compound & symmetry & system & theory & remark & result \\
\hline
MnCo & Pnma & - & r²SCAN & - & density 9.383 g/cm³; mean distance to the nearest neighbour 2.389 Å; lattice constant a 4.200 Å; lattice constant b 3.883 Å; lattice constant c 4.943 Å; mean distance from the Mn site to its 11 nearest neighbours 2.420 Å \\
VSn3SSe7 & P3m1 & - & PBEsol+DMFT & - & largest lasting moment of a d shell in the paramagnet 1.272 μB; largest instantaneous moment of a d shell 2.079 μB; mass enhancement of the quasiparticles 2.029 \\
Ni$_{4}$IrCu$_{2}$ & C2/m & - & GGA-PBEsol & - & formation energy 0.03 eV per atom \\
C$_{8}$H$_{8}$N$_{18}$O$_{8}$ & P$\bar{1}$ & +1% biaxial strain in the (001) plane & PBE0 & - & calculated band gap 3.69 eV \\
Ru$_{4}$Ni & Immm & - & LAK & - & density of states within about 0.2 eV of the Fermi level 0.908 states/eV per atom \\
C$_{8}$H$_{6}$Se$_{2}$ & P2$_{1}$/c & - & rVV10 & - & volume 12.0 Å³ per atom \\
L12 Ni$_{3}$Fe & Pm$\bar{3}$m & +3% biaxial strain in the (111) plane & rMS-RPBEl & - & calculated band gap 0.00 eV \\
GeS$_{2}$ & P4$_{2}$/nmc & at 1 GPa & mTASK & - & hole mass (harmonic mean over directions) 1.151 m_e \\
KNaCu2S2 & Cm & Cm order with 64% unlike pairs & GGA-PBEsol & doubtful: it relaxed to a cell whose proportions differ from the given one's by over 8% & energy relative to the Imm2 order -0.013 meV/atom \\
TaMn$_{2}$In & P4/mmm & spins ferromagnetic & WC & - & net magnetic moment 0.58 μB per atom \\
Ag$_{3}$BiSe$_{4}$ & Pc & - & GGA-PBEsol & - & density of states within about 0.4 eV of the Fermi level 0.577 states/eV per atom \\
Sc$_{5}$AgSeS$_{7}$ & R3m & - & HSE & - & calculated band gap 2.47 eV \\